First-principles data

* ZrNi4P2 [P42/mnm], (001)-oriented surface, 3.5 Å film: r2SCAN avg. NN distance rNN 2.255 Å, separation of the film's two opposite outermost atomic planes 2.086 Å, closest atom–atom distance 2.192 Å
* ZrTaSnSe6 [Cm], 2D sheet, 1 layer: r2SCAN+D3(BJ) avg. NN distance rNN 2.630 Å, thickness t measured between outermost atomic centres 3.217 Å, unit-cell parameter a 3.693 Å, b 19.79 Å
* IrAsTe, film, in (010) orientation,, about 12 Å thick, with Se for the outermost Te: PBEsol avg. NN distance rNN 2.475 Å, thickness t measured between outermost atomic centres 10.33 Å, substituent–host NN distance in the slab 2.501 Å
* FeCo5Ga4 [P4/mmm], (110)-oriented surface, 4.0 Å film: PBEsol avg. NN distance rNN 2.420 Å, separation of the film's two opposite outermost atomic planes 2.556 Å, closest atom–atom distance 2.312 Å